Within DFT (r2SCAN), Ni2Ge (space group P63/mmc) is found to have a D(E) averaged from about 0.2 eV below to about 0.2 eV above EF of 0.591 states/eV per atom. Ti3NbN (space group Pm-3m) (on the lattice of Hf3NbN) was studied in DFT (r2SCAN), where its D(E) averaged from about 0.2 eV below to about 0.2 eV above EF equals 0.657 states/eV per atom, its arithmetic mean of the Voigt and Reuss shear moduli equals 47.79 GPa, its E_VRH equals 119.4 GPa, its elastic stiffness coefficient c11 equals 109.8 GPa, its elastic stiffness coefficient c12 equals 63.96 GPa and its elastic stiffness coefficient c44 equals 77.77 GPa. Within hybrid DFT (HSE06), V2RhCo (space group P4/mmm) (on the lattice of V2RhPt) is found to have a D(E) averaged from about 0.2 eV below to about 0.2 eV above EF of 0.875 states/eV per atom and an avg. Fermi velocity vF of 4.369 10⁵ m/s. WMoGeSi3 (space group P4mm, #99) ((001) in-plane biaxial strain of +2.25%, no out-of-plane cell relaxation) was studied in LAK, where its D(E) averaged from about 0.2 eV below to about 0.2 eV above EF equals 0.073 states/eV per atom. α-NbPt3 (biaxial ε∥ = -0.5%, (001) plane) was studied in MS-PBEl, where its D(E) averaged from about 0.2 eV below to about 0.2 eV above EF equals 0.608 states/eV per atom. CrCoFe6 (space group I4/mmm) was studied in DFT (r2SCAN) (remark: doubtful), where its D(E) averaged from about 0.2 eV below to about 0.2 eV above EF equals 0.672 states/eV per atom, its spin polarization near EF equals -0.49 %, its arithmetic mean of the Voigt and Reuss shear moduli equals 79.88 GPa, its E_VRH equals 204.5 GPa, its highest spin magnetic moment among all atomic sites equals 2.826 Bohr magnetons and its orbital magnetic moment of the most magnetic element equals 0.044 Bohr magnetons. Within DFT-PBEsol, HfCuGa2 (space group Cmcm, #63) is found to have a D(E) averaged from about 0.2 eV below to about 0.2 eV above EF of 0.472 states/eV per atom. Within rSCAN, Pb2Sn2AsSb3 (space group C2/m, #12) is found to have a D(E) averaged from about 0.2 eV below to about 0.2 eV above EF of 0.548 states/eV per atom. CaAg2Ga3 (space group P6/mmm) (on the lattice of SrAg2Ga3) was studied in DFT-PBEsol, where its D(E) averaged from about 0.2 eV below to about 0.2 eV above EF equals 0.292 states/eV per atom. Within TM, MnFePdNi (space group P2/m, #10) (remark: not the ground state) is found to have a D(E) averaged from about 0.2 eV below to about 0.2 eV above EF of 0.735 states/eV per atom, an avg. Fermi velocity vF of 3.541 10⁵ m/s, a spin polarization near EF of -54.12 % and a highest spin magnetic moment among all atomic sites of 3.471 Bohr magnetons. Mo5Ni2 (space group C2/m, #12) was studied in HISS, where its D(E) averaged from about 0.2 eV below to about 0.2 eV above EF equals 0.497 states/eV per atom. SnO2 (space group Fm-3m) (on the lattice of PbO2) was studied in PBEsol+D3(BJ), where its D(E) averaged from about 0.2 eV below to about 0.2 eV above EF equals 0.294 states/eV per atom and its avg. Fermi velocity vF equals 1.620 10⁵ m/s. Ga2RuIr (space group Fm-3m, #225) was studied in TASK, where its D(E) averaged from about 0.2 eV below to about 0.2 eV above EF equals 0.236 states/eV per atom. Within hybrid DFT (HSE06), IrGe (space group Pnma, #62) is found to have a D(E) averaged from about 0.2 eV below to about 0.2 eV above EF of 0.405 states/eV per atom. Within DFT-PBEsol, Pd7Al (space group I4/mmm, #139) is found to have a D(E) averaged from about 0.2 eV below to about 0.2 eV above EF of 1.127 states/eV per atom. Within optB86b-vdW, HfVMo2N2 (space group Amm2) is found to have a D(E) averaged from about 0.2 eV below to about 0.2 eV above EF of 0.699 states/eV per atom. Pt7Al (space group Fm-3m, #225) (under an applied pressure of 2 GPa) was studied in hybrid DFT (HSE06) (remark: doubtful), where its D(E) averaged from about 0.2 eV below to about 0.2 eV above EF equals 0.852 states/eV per atom. cubic TiAl3 was studied in mBEEF, where its D(E) averaged from about 0.2 eV below to about 0.2 eV above EF equals 0.543 states/eV per atom and its avg. Fermi velocity vF equals 5.401 10⁵ m/s. Within hybrid DFT (HSE06), Nb2V3Mo (space group R-3m, #166) is found to have a D(E) averaged from about 0.2 eV below to about 0.2 eV above EF of 0.343 states/eV per atom. Sr2AuZn (space group P21/m, #11) (biaxial ε∥ = +1.5%, (001) plane) was studied in DFT-PBEsol, where its D(E) averaged from about 0.2 eV below to about 0.2 eV above EF equals 0.652 states/eV per atom, its strain energy equals 1.581 meV atom⁻¹ and its average in-plane stress (σxx + σyy)/2 (tensile > 0) equals 0.543 GPa. LuSnO (space group P4/nmm, #129) (same cell size and shape as GdSnO) was studied in PBEsol+SOC, where its D(E) averaged from about 0.2 eV below to about 0.2 eV above EF equals 0.198 states/eV per atom. Within DFT (LDA), Y2IrCu3 (space group R-3m, #166) (same cell size and shape as Y2IrNi3) is found to have a D(E) averaged from about 0.2 eV below to about 0.2 eV above EF of 0.590 states/eV per atom. Within DFT (r2SCAN), Ti3NiRh2 (space group P4/mmm, #123) is found to have a D(E) averaged from about 0.2 eV below to about 0.2 eV above EF of 1.198 states/eV per atom. Ni2CuSn (space group P4/mmm, #123) (same cell size and shape as Pd2CuSn) was studied in DFT-PBEsol, where its D(E) averaged from about 0.2 eV below to about 0.2 eV above EF equals 0.640 states/eV per atom, its avg. Fermi velocity vF equals 4.143 10⁵ m/s, its arithmetic mean of the Voigt and Reuss shear moduli equals 35.22 GPa, its E_VRH equals 90.15 GPa, its elastic stiffness coefficient c11 equals 107.0 GPa and its elastic stiffness coefficient c12 equals 48.14 GPa. Within vdW-DF, ZrVSe4 (space group P2/m, #10) is found to have a D(E) averaged from about 0.2 eV below to about 0.2 eV above EF of 0.579 states/eV per atom, a spin polarization near EF of 79.76 % and a highest spin magnetic moment among all atomic sites of 1.320 Bohr magnetons. Within DFT (r2SCAN), HfTa2WC3 (space group R3m, #160) is found to have a D(E) averaged from about 0.2 eV below to about 0.2 eV above EF of 0.273 states/eV per atom. CoSe2 (space group C2/m, #12) (under an applied pressure of 6 GPa) was studied in DFT-PBEsol, where its D(E) averaged from about 0.2 eV below to about 0.2 eV above EF equals 0.304 states/eV per atom. BaPtN (space group P42/mmc, #131) was studied in LAK, where its D(E) averaged from about 0.2 eV below to about 0.2 eV above EF equals 0.308 states/eV per atom. Within HSE12s, TiNi6Ga (space group P4/mmm, #123) is found to have a D(E) averaged from about 0.2 eV below to about 0.2 eV above EF of 0.447 states/eV per atom. Within rVV10, Hf2TiRu (space group P4/mmm, #123) (biaxial ε∥ = +1.5%, (001) plane) is found to have a D(E) averaged from about 0.2 eV below to about 0.2 eV above EF of 1.381 states/eV per atom and an avg. Fermi velocity vF of 2.807 10⁵ m/s. BaAg2MnS4 (space group I222, #23) ([001], [100] shear strain component = +2.25%) was studied in hybrid DFT (HSE06), where its D(E) averaged from about 0.2 eV below to about 0.2 eV above EF equals 0.209 states/eV per atom, its spin polarization near EF equals 69.28 % and its highest spin magnetic moment among all atomic sites equals 3.600 Bohr magnetons. Sc4Sb2GeP (space group P-3m1) was studied in DFT (r2SCAN), where its D(E) averaged from about 0.2 eV below to about 0.2 eV above EF equals 0.350 states/eV per atom, its arithmetic mean of the Voigt and Reuss shear moduli equals 36.96 GPa, its E_VRH equals 95.92 GPa, its elastic stiffness coefficient c11 equals 104.0 GPa, its elastic stiffness coefficient c12 equals 56.90 GPa and its elastic stiffness coefficient c13 equals 66.15 GPa.